DFT results

B11 ZrAg (P4/nmm) was studied in GGA-PBEsol, where its 300 K nanowire resistivity for a square cross section 8 nm on a side equals 28.0 μΩ cm.
Within GGA-PBEsol, Zr4Zn2O (C2/m) is found to have a 300 K nanowire resistivity for a square cross section 8 nm on a side of 57.3 μΩ cm.
Within GGA-PBEsol, Mg₄Sr₃Ge₄ (Immm, orthorhombic) is found to have a 300 K nanowire resistivity for a square cross section 8 nm on a side of 89.5 μΩ cm.
Within GGA-PBEsol, Ti₄MgN₅ (I4/m, tetragonal) is found to have a 300 K nanowire resistivity for a square cross section 8 nm on a side of 18.5 μΩ cm.
ScCa₅O₆ (C2/m, monoclinic) was studied in GGA-PBEsol, where its 300 K nanowire resistivity for a square cross section 8 nm on a side equals 54.2 μΩ cm.
Within GGA-PBEsol, Sc4Ir7Ge6 (Im-3m) is found to have a 300 K nanowire resistivity for a square cross section 8 nm on a side of 73.9 μΩ cm.
Ti₆ON₂ (P-31m, trigonal) was studied in GGA-PBEsol, where its 300 K nanowire resistivity for a square cross section 8 nm on a side equals 59.7 μΩ cm.
ordered Hf₀.₅Zr₀.₅N (R-3m, rhombohedral) was studied in GGA-PBEsol, where its 300 K nanowire resistivity for a square cross section 8 nm on a side equals 20.8 μΩ cm.
IrScSi (Pnma, orthorhombic) was studied in GGA-PBEsol, where its 300 K nanowire resistivity for a square cross section 8 nm on a side equals 82.3 μΩ cm.
Ca3ZnO (I4/mcm) was studied in GGA-PBEsol, where its 300 K nanowire resistivity for a square cross section 8 nm on a side equals 61.8 μΩ cm.
HfSc₅N₅ (C2/m, monoclinic) was studied in GGA-PBEsol, where its 300 K nanowire resistivity for a square cross section 8 nm on a side equals 31.5 μΩ cm.
RuMg₂Y₃ (P4/mmm, tetragonal) was studied in GGA-PBEsol, where its 300 K nanowire resistivity for a square cross section 8 nm on a side equals 57.6 μΩ cm.
Within GGA-PBEsol, Ni₂N (P4/mmm, tetragonal) is found to have a 300 K nanowire resistivity for a square cross section 8 nm on a side of 36.7 μΩ cm.
Within GGA-PBEsol, GaSc₃O (Pm-3m, cubic) is found to have a 300 K nanowire resistivity for a square cross section 8 nm on a side of 41.3 μΩ cm.